First-principles data

Formula; Case; Functional; Remark; Result
amorphous SiO₂ with 4.1 OH per 100 Å² of surface; reaction O-H* + Hf(MeCp)2Me(OMe) → O-Hf(MeCp)2Me* + MeOH (Hf(MeCp)2Me(OMe) = methoxo(methyl)bis(methylcyclopentadienyl)hafnium), 1.45 nm² periodic slab, gas held at 10 Pa; transition-state theory on ωB97M-V//r2SCAN+rVV10; "r2SCAN+rVV10 missed its lab check on sticking probabilities; one patch of a glass that a learned potential made; the reference surface relaxed to a lower form; the slab has a lower form"; lg(k/s⁻¹) for the reaction starting from the adsorbed state, 250 °C 4.2
amorphous Si₃N₄ with 4.3×10¹⁴ cm⁻² NH₂ and 4.3×10¹⁴ cm⁻² NH; "reaction Hthd → thd* + H* (by O-H scission, opening one of the surface's Si-N bonds; Hthd = 2,2,6,6-tetramethyl-3,5-heptanedione (enol)), 2.33 nm² periodic slab, gas held at 10 Pa"; transition-state theory on HSE06-D3(BJ)//r2SCAN+rVV10; "r2SCAN+rVV10 missed its lab check on sticking probabilities; its edge-sharing tetrahedra may be unusually reactive; one patch of a glass that a learned potential made; the slab has a lower form; with estimated vibrations"; lg(k/s⁻¹) for the reaction starting from the adsorbed state, 250 °C 6.8
bare molybdenum(110); "reaction MoO2Cl2 → MoOCl2* + O* at a full inhibitor layer of butanal (bound by butanal → C4H7O* + ½ H2; 5.9 per nm²), 1.54 nm² periodic slab, gas held at 10 Pa"; transition-state theory on optB88-vdW//r2SCAN+rVV10; "not checked against measurements; from a constrained structure, not a true saddle; the adsorbed precursor is ionized, so this holds only at about one per cell; the rate leaves out the wait in a deeper state, so may be far too fast; the top may be a constrained point on the way into the layer; with estimated vibrations"; lg(k/s⁻¹) for the reaction starting from the adsorbed state, 400 °C 1.7
amorphous Al₂O₃ with 7.2 OH per 100 Å² of surface; reaction Hf(OiPr)4 → Hf(OiPr)3* + OiPr* (Hf(OiPr)4 = tetraisopropoxohafnium), 2.22 nm² periodic slab, gas held at 10 Pa; transition-state theory on rev-vdW-DF2//r2SCAN+rVV10; "this method missed its lab check on sticking probabilities; a higher saddle may lie on the way; an unconfirmed saddle; includes a surface proton's move; one patch of a glass that a learned potential made; other bonds change too; the saddle may be that of another motion; the slab has a lower form; with estimated vibrations"; lg(k/s⁻¹) for the reaction starting from the adsorbed state, 250 °C 11.2
amorphous HfO2 with 6.7 OH per nm²; "reaction O-H* + HfCp2Me2 → O-Hf(C5H5)Me2* + CpH (HfCp2Me2 = bis(cyclopentadienyl)dimethylhafnium) at a full inhibitor layer of trimethoxy(propyl)silane (bound by Si(nPr)(OMe)3 + H* → SiC5H13O2* + CH4O; 2.5 per nm²), 1.19 nm² cell, gas at 10 Pa"; transition-state theory on HSE06-D3(BJ)//r2SCAN+rVV10; "not checked against measurements; from a constrained structure, not a true saddle; one patch of a glass that a learned potential made; other bonds change too; with estimated vibrations"; lg(k/s⁻¹) for the reaction starting from the adsorbed state, 250 °C -26.4
bare Ru(0001); "reaction Hf(MeCp)2Me(OMe) → C14H19HfO* + H* (by C-H scission; Hf(MeCp)2Me(OMe) = methoxo(methyl)bis(methylcyclopentadienyl)hafnium) at a full inhibitor layer of acetylacetone (enol) (bound by Hacac → C5H7O2* + ½ H2; 2.5 per nm²), 1.57 nm² cell, gas at 10 Pa"; transition-state theory on rev-vdW-DF2//r2SCAN+rVV10; "not checked against measurements; with estimated vibrations"; lg(k/s⁻¹) for the reaction starting from the adsorbed state, 250 °C -4.7
bare tungsten(110); "reaction MoO2Cl2 → MoO2Cl2* (between the inhibitors) at a full inhibitor layer of acetylacetone (enol) (bound by Hacac → C5H7O2* + ½ H2; 2.7 per nm²), 1.48 nm² periodic slab, gas held at 10 Pa"; transition-state theory on optB88-vdW//r2SCAN+rVV10; "not checked against measurements; from a constrained structure, not a true saddle; the top may be a constrained point on the way into the layer; with estimated vibrations"; lg(k/s⁻¹) for the reaction starting from the adsorbed state, 400 °C 8.1
bare TiN(100); "reaction [C2H6N]* + Mo(C6H6)2 → [C2H6N]Mo(C6H6)* + C6H6 at a full inhibitor layer of bis(dimethylamino)dimethylsilane (bound by SiMe2(NMe2)2 → SiC4H12N* + C2H6N*; 1.1 per nm²), less one molecule per cell,, 1.78 nm² cell, gas at 10 Pa"; transition-state theory on optB88-vdW//r2SCAN+rVV10; "not checked against measurements; from a constrained structure, not a true saddle; its electronic state is in doubt; with estimated vibrations"; lg(k/s⁻¹) for the reaction starting from the adsorbed state, 250 °C -9.2
amorphous Ta₂O₅ with 4.7 OH per 100 Å² of surface; "reaction O-[C3H9Si]* + Ru(EtCp)2 → O-Ru(EtCp)* + [C3H9Si]EtCp (Ru(EtCp)2 = bis(ethylcyclopentadienyl)ruthenium) at a full inhibitor layer of (dimethylamino)trimethylsilane (bound by SiMe3(NMe2) + H* → SiC3H9* + C2H7N; 3.9 per nm²), less one molecule per cell,, 1.27 nm² periodic slab, gas held at 10 Pa"; transition-state theory on ωB97M-V//r2SCAN+rVV10; "not checked against measurements; a higher saddle may lie on the way; crowded by its periodic images; from a constrained structure, not a true saddle; one patch of a glass that a learned potential made; the slab has a lower form; with estimated vibrations"; lg(k/s⁻¹) for the reaction starting from the adsorbed state, 250 °C -17.6
Si(110) slab with one H adsorbed on each Si atom of the top layer; reaction GeH4 → GeH3* + H* (opening one of the surface's Si-Si bonds), 1.25 nm² periodic slab, gas held at 10 Pa; transition-state theory on optB88-vdW//r2SCAN+rVV10; "r2SCAN+rVV10 missed its lab check on sticking probabilities; with estimated vibrations"; lg(k/s⁻¹) for the reaction starting from the adsorbed state, 250 °C -11.8